DFT results

- cluster of 6 rhodium atoms on a silanized, (101)-oriented α-cristobalite SiO2 substrate with 2.4 trimethylsilyloxy and 2.4 OH groups per square nanometre, lowest flat-lying form: r2SCAN+rVV10 (remark: may include a change of the surface itself; an atom lies within the surface; the flat form isn't level) smallest Rh-Rh separation within the cluster 2.33 Å, shortest bond length to surface H 1.90 Å, net atomic charge summed over the cluster, Bader method 0.16 e, cluster-projected net spin moment, Hirshfeld scheme 5.7 Bohr magnetons, cluster adhesion energy referenced to the unrelaxed gas-phase cluster in its supported shape (positive means bound) 2.47 eV
- Rh_3 cluster on the clean Ti-terminated TiN(111) surface, lowest flat-lying form: DFT-PBEsol (remark: includes a change of the slab's own moment; the slab's magnetism may be an artefact) smallest Rh-Rh separation within the cluster 2.86 Å, shortest bond length to surface Ti 2.35 Å, net atomic charge summed over the cluster, Bader method -2.86 e, cluster-projected net spin moment, Hirshfeld scheme 0.0 Bohr magnetons, cluster adhesion energy referenced to the unrelaxed gas-phase cluster in its supported shape (positive means bound) 17.54 eV